* amorphous In-Ga-Zn-O (In:Ga:Zn = 2:1:3), O atom (bonded to 2 In and 2 Zn; 2.80 Å from the defect) at interstitial H (charge -1; as H on metal; nearest metals In at 1.9 Å, In at 2.0 Å, In at 3.0 Å, Zn at 3.5 Å and Zn at 3.6 Å): DFT-r2SCAN (remark: such values missed their lab check; a learned potential made the glass; usually not the lowest form at this charge; includes a lasting rearrangement of the glass) oxygen-17 quadrupolar coupling C_Q -2.70 MHz, EFG asymmetry parameter η 0.14
* gallium zinc oxide (amorphous, 2 Ga per 1 Zn), O atom (bonded to 2 Ga and 1 Zn; 3.53 Å from the defect) at interstitial H (charge -1; as a hydroxyl; nearest metals Ga at 2.4 Å, Zn at 2.4 Å, Zn at 2.5 Å, Ga at 3.0 Å and Ga at 3.4 Å): LAK on r²SCAN geometries (remark: such values missed their lab check; a learned potential made the glass; metals trap two of the electrons; includes a lasting rearrangement of the glass) oxygen-17 quadrupolar coupling C_Q 5.84 MHz
* amorphous In-Ga-Zn oxide (In:Ga:Zn = 2:1:2), O atom (bonded to 3 In at 2.04 to 2.07 Å), defect-free, quenched sample 5: LAK on r²SCAN geometries (remark: such values missed their lab check; a learned potential made the glass) oxygen-17 quadrupolar coupling C_Q 4.22 MHz
* amorphous In-Ga-Zn-O (In:Ga:Zn = 1:4:1), O atom (bonded to 1 In, 2 Ga and 1 Zn; 2.61 Å from the defect) at interstitial H (charge -1; as H on metal; nearest metals Zn at 1.8 Å, In at 1.9 Å, Ga at 2.9 Å, Zn at 2.9 Å and In at 3.1 Å): HSE06 on r²SCAN geometries (remark: such values missed their lab check; a learned potential made the glass; usually not the lowest form at this charge) oxygen-17 quadrupolar coupling C_Q 1.14 MHz
* amorphous In-Ga-Zn-O (In:Ga:Zn = 5:1:3), O atom (bonded to 3 In at 2.03 to 2.26 Å), undefected host, quenched structure no. 5: r²SCAN with semicore states (remark: such values missed their lab check; a learned potential made the glass) oxygen-17 quadrupolar coupling C_Q 4.07 MHz
* indium zinc oxide (amorphous, 2 In per 1 Zn), O atom (bonded to 3 In and 1 Zn; 1.74 Å from the defect) at two interstitial H from a split H2 (charge 0; as one H on metal and a hydroxyl; the metals nearest to either H are Zn at 1.6 Å, Zn at 1.7 Å, In at 2.6 Å, Zn at 2.6 Å and In at 2.6 Å): DFT-r2SCAN (remark: such values missed their lab check; a learned potential made the glass) oxygen-17 quadrupolar coupling C_Q 2.87 MHz, EFG asymmetry parameter η 0.65
* amorphous In-Ga-Zn oxide (In:Ga:Zn = 1:3:2), O atom (bonded to 2 Ga and 2 Zn; to 2 Ga and 1 Zn without the defect; 3.07 Å from the defect) at an O vacancy holding one H (charge +1; as H on metal; the missing O was bonded to 2 Ga and 1 Zn; nearest metals Ga at 1.8 Å, Zn at 2.0 Å, Ga at 2.8 Å, Zn at 3.3 Å and Ga at 3.5 Å): LAK on r²SCAN geometries (remark: such values missed their lab check; a learned potential made the glass; includes a lasting rearrangement of the glass) oxygen-17 quadrupolar coupling C_Q -2.99 MHz
* amorphous In-Ga-Zn oxide (In:Ga:Zn = 2:3:1), O atom (bonded to 2 In and 1 Ga; 3.42 Å from the defect) at interstitial H (charge -1; as a hydroxyl; nearest metals Ga at 2.4 Å, Ga at 2.8 Å, Zn at 2.8 Å, In at 2.9 Å and In at 3.1 Å): LAK on r²SCAN geometries (remark: such values missed their lab check; a learned potential made the glass; it may ionize in a larger cell; metals trap two of the electrons, and in HSE06 such forms are almost never as stable as charge +1; includes a lasting rearrangement of the glass) oxygen-17 quadrupolar coupling C_Q 4.52 MHz
* amorphous In-Zn oxide (In:Zn = 1:1), O atom (bonded to 1 In and 2 Zn; 3.25 Å from the defect) at interstitial H (charge -1; as a hydroxyl; nearest metals Zn at 2.5 Å, Zn at 2.5 Å, In at 2.6 Å, In at 2.9 Å and In at 3.1 Å): LAK on r²SCAN geometries (remark: such values missed their lab check; a learned potential made the glass; it may ionize in a larger cell; metals trap two of the electrons, and in HSE06 such forms are almost never as stable as charge +1; includes a lasting rearrangement of the glass) oxygen-17 quadrupolar coupling C_Q 4.80 MHz
* amorphous In-Ga-Zn-O (In:Ga:Zn = 1:3:6), O atom (bonded to 1 Ga and 2 Zn at 1.82 to 2.03 Å), undefected host, quenched structure no. 8: LAK on r²SCAN geometries (remark: such values missed their lab check; a learned potential made the glass) oxygen-17 quadrupolar coupling C_Q -4.30 MHz
* amorphous In-Ga-Zn oxide (In:Ga:Zn = 3:1:1), O atom (of a hydroxyl; neighbours In at 2.10 Å (which has 6 O), In at 2.11 Å (5 O), In at 2.25 Å (6 O); H at 0.991 Å; 0.99 Å from the defect) at interstitial H (charge +1; as a hydroxyl; nearest metals In at 2.3 Å, In at 2.6 Å, In at 2.7 Å, In at 2.9 Å and In at 3.3 Å): HSE06 on r²SCAN geometries (remark: such values missed their lab check; a learned potential made the glass; includes a lasting rearrangement of the glass) oxygen-17 quadrupolar coupling C_Q -4.75 MHz, EFG asymmetry parameter η 0.39
* indium zinc oxide (amorphous, 1 In per 5 Zn), O atom (bonded to 2 In and 2 Zn; 2.45 Å from the defect) at an O vacancy (charge +2; the missing O was bonded to 1 In and 3 Zn; nearest metals Zn at 2.2 Å, In at 2.3 Å, Zn at 2.3 Å, Zn at 2.5 Å and Zn at 3.3 Å): HSE06 on r²SCAN geometries (remark: such values missed their lab check; a learned potential made the glass) oxygen-17 quadrupolar coupling C_Q 2.81 MHz
* amorphous InGaZnO4 of low density (5.24 g/cm³), O atom (bonded to 2 In and 1 Ga; 3.48 Å from the defect) at interstitial H (charge -1; as a hydroxyl; nearest metals Zn at 2.6 Å, In at 2.7 Å, Ga at 3.4 Å, Ga at 3.5 Å and Zn at 3.6 Å): LAK on r²SCAN geometries (remark: such values missed their lab check; a learned potential made the glass; metals trap two of the electrons, and in HSE06 such forms are almost never as stable as charge +1; includes a lasting rearrangement of the glass) oxygen-17 quadrupolar coupling C_Q 3.42 MHz
* amorphous In-Ga oxide (In:Ga = 2:1), O atom (bonded to 2 In and 1 Ga; 2.96 Å from the defect) at an O vacancy holding two H (charge +2; as one H on metal and a hydroxyl; the missing O was bonded to 2 In and 1 Ga; nearest metals Ga at 1.9 Å, In at 2.2 Å, In at 2.2 Å, In at 3.4 Å and In at 3.7 Å): DFT-r2SCAN (remark: such values missed their lab check; a learned potential made the glass) oxygen-17 quadrupolar coupling C_Q 4.78 MHz, EFG asymmetry parameter η 0.79
* indium gallium oxide (amorphous, 3 In per 1 Ga), O atom (bonded to 3 In at 2.07 to 2.14 Å) (the higher in coupling of 2 such), undefected host, quenched structure no. 5: LAK on r²SCAN geometries (remark: such values missed their lab check; a learned potential made the glass) oxygen-17 quadrupolar coupling C_Q 5.84 MHz
* amorphous In-Ga-Zn oxide (In:Ga:Zn = 10:1:1), O atom (bonded to 2 In and 1 Ga; 3.54 Å from the defect) at interstitial H (charge -1; as a hydroxyl; nearest metals In at 2.6 Å, In at 2.6 Å, In at 2.7 Å, In at 2.8 Å and In at 3.1 Å): HSE06 on r²SCAN geometries (remark: such values missed their lab check; a learned potential made the glass; it may ionize in a larger cell; metals trap two of the electrons, and in HSE06 such forms are almost never as stable as charge +1) oxygen-17 quadrupolar coupling C_Q 3.67 MHz